WCu5 [P-62m], on the lattice of WNi5; DFT (LDA); density of electronic states g(E) within roughly 0.2 eV on either side of the Fermi level: 0.319 states/eV per atom
SrAuAs [P-6m2], +2.4% biaxial strain in the (0001) plane; r²SCAN+SOC; density of electronic states g(E) within roughly 0.2 eV on either side of the Fermi level: 0.138 states/eV per atom
UAuCu4 [No. 216]; PBEsol+U (remark: not the ground state); density of electronic states g(E) within roughly 0.2 eV on either side of the Fermi level: 2.988 states/eV per atom
HgBi2 [No. 164]; PBEsol+D3; density of electronic states g(E) within roughly 0.2 eV on either side of the Fermi level: 0.367 states/eV per atom; avg. Fermi velocity vF: 7.522 10⁵ m/s
TaPt6Ge [No. 123]; optB88-vdW; density of electronic states g(E) within roughly 0.2 eV on either side of the Fermi level: 0.684 states/eV per atom
TaMoAuAl5 [No. 25], (100) biaxial strain, ε = +1%; DFT (PBEsol); density of electronic states g(E) within roughly 0.2 eV on either side of the Fermi level: 0.298 states/eV per atom; energy relative to the unstrained structure: 2.038 meV/atom; average in-plane stress (tensile positive): 2.079 GPa
Mo2Ag2CuAl3 [No. 99]; BEEF-vdW; density of electronic states g(E) within roughly 0.2 eV on either side of the Fermi level: 0.570 states/eV per atom
W2Ge [No. 162]; DFT (r2SCAN); density of electronic states g(E) within roughly 0.2 eV on either side of the Fermi level: 0.438 states/eV per atom
AlB2-type MoB2, (11-20) biaxial strain, ε = -1.5%; r²SCAN-L; density of electronic states g(E) within roughly 0.2 eV on either side of the Fermi level: 0.497 states/eV per atom; avg. Fermi velocity vF: 6.388 10⁵ m/s; energy relative to the unstrained structure: 8.338 meV/atom; average in-plane stress (tensile positive): -9.822 GPa
WRu2Ni [No. 123]; rMS-RPBEl; density of electronic states g(E) within roughly 0.2 eV on either side of the Fermi level: 0.510 states/eV per atom; avg. Fermi velocity vF: 5.004 10⁵ m/s
Ag2SrSnSe4 [I-42m]; BLYP; density of electronic states g(E) within roughly 0.2 eV on either side of the Fermi level: 0.039 states/eV per atom
Y3GaO [Pm-3m]; DFT (LDA); density of electronic states g(E) within roughly 0.2 eV on either side of the Fermi level: 0.517 states/eV per atom; G_VRH: 57.13 GPa; Hill-averaged Young's modulus: 143.8 GPa; C11: 191.3 GPa; C12: 53.61 GPa; C44: 50.42 GPa
LaYMn2Al6 [No. 225]; DFT (PBEsol); density of electronic states g(E) within roughly 0.2 eV on either side of the Fermi level: 0.379 states/eV per atom; G_VRH: 52.01 GPa; Hill-averaged Young's modulus: 131.5 GPa; C11: 245.6 GPa; C12: 16.49 GPa; C44: 28.70 GPa
MgLa3Ru [Pm-3m]; hybrid DFT (HSE06); density of electronic states g(E) within roughly 0.2 eV on either side of the Fermi level: 0.597 states/eV per atom
La4Ru4AlGa [No. 5], (100) biaxial strain, ε = +2.4%; DFT (LDA); density of electronic states g(E) within roughly 0.2 eV on either side of the Fermi level: 0.493 states/eV per atom
Mo2Nb2CN [P3m1]; vdW-DF-C09; density of electronic states g(E) within roughly 0.2 eV on either side of the Fermi level: 0.517 states/eV per atom
FeNiCu2 [No. 119]; PBEsol+SOC; density of electronic states g(E) within roughly 0.2 eV on either side of the Fermi level: 0.846 states/eV per atom; maximum local spin moment: 2.715 Bohr magnetons; magnitude of the largest atomic orbital magnetic moment: 0.071 Bohr magnetons
Nb2Se3 [No. 11]; MS-PBEl; density of electronic states g(E) within roughly 0.2 eV on either side of the Fermi level: 0.467 states/eV per atom
CoNi2Ga [No. 123]; hybrid DFT (HSE06); density of electronic states g(E) within roughly 0.2 eV on either side of the Fermi level: 0.323 states/eV per atom; DOS spin polarization near EF: -18.01 %; maximum local spin moment: 2.064 Bohr magnetons
AgCuZn4 [No. 12]; DFT (r2SCAN); density of electronic states g(E) within roughly 0.2 eV on either side of the Fermi level: 0.199 states/eV per atom
Au2SnSb2 [No. 166], (0001) plane strained biaxially by +3%, remaining dimensions unchanged; hybrid DFT (HSE06); density of electronic states g(E) within roughly 0.2 eV on either side of the Fermi level: 0.424 states/eV per atom; energy relative to the unstrained structure: 20.68 meV/atom; average in-plane stress (tensile positive): 4.251 GPa
Ti3GeO [No. 221]; AM05; density of electronic states g(E) within roughly 0.2 eV on either side of the Fermi level: 1.520 states/eV per atom; DOS spin polarization near EF: 6.65 %; maximum local spin moment: 0.230 Bohr magnetons
Mn3Co3Ni2 [No. 71], (100) biaxial strain, ε = +2%; HSE12s; density of electronic states g(E) within roughly 0.2 eV on either side of the Fermi level: 0.528 states/eV per atom; DOS spin polarization near EF: -63.09 %; maximum local spin moment: 3.852 Bohr magnetons
CoSn [No. 221], in the CoAl lattice; vdW-DF-cx; density of electronic states g(E) within roughly 0.2 eV on either side of the Fermi level: 0.711 states/eV per atom; avg. Fermi velocity vF: 4.125 10⁵ m/s; G_VRH: 122.6 GPa; Hill-averaged Young's modulus: 339.6 GPa; C11: 589.4 GPa; C12: 445.8 GPa
Hf2AlN [No. 160], in the Hf2InN lattice; DFT (PBEsol); density of electronic states g(E) within roughly 0.2 eV on either side of the Fermi level: 0.377 states/eV per atom; avg. Fermi velocity vF: 4.764 10⁵ m/s
BaNi3 [No. 166], (0001) plane strained biaxially by +3%, remaining dimensions unchanged; AM05; density of electronic states g(E) within roughly 0.2 eV on either side of the Fermi level: 1.223 states/eV per atom; avg. Fermi velocity vF: 2.203 10⁵ m/s
Mo3Pt5 [No. 123]; DFT (r2SCAN); density of electronic states g(E) within roughly 0.2 eV on either side of the Fermi level: 0.699 states/eV per atom
Ca2Rh3Pt [No. 166], under an applied pressure of 7.5 GPa; hybrid DFT (HSE06); density of electronic states g(E) within roughly 0.2 eV on either side of the Fermi level: 0.362 states/eV per atom
Sc2AuIn3 [No. 156]; DFT (PBEsol); density of electronic states g(E) within roughly 0.2 eV on either side of the Fermi level: 0.289 states/eV per atom
Zr3Ni2Cu [No. 65]; DFT (PBEsol); density of electronic states g(E) within roughly 0.2 eV on either side of the Fermi level: 1.148 states/eV per atom
Ca2Pd4As3Sb [No. 115], in the Ba2Pd4As3Sb lattice; N12; density of electronic states g(E) within roughly 0.2 eV on either side of the Fermi level: 0.515 states/eV per atom
HfZrB4 [P6/mmm], -2% biaxial strain in the (10-10) plane; DFT (LDA); density of electronic states g(E) within roughly 0.2 eV on either side of the Fermi level: 0.098 states/eV per atom; energy relative to the unstrained structure: 16.62 meV/atom; average in-plane stress (tensile positive): -14.25 GPa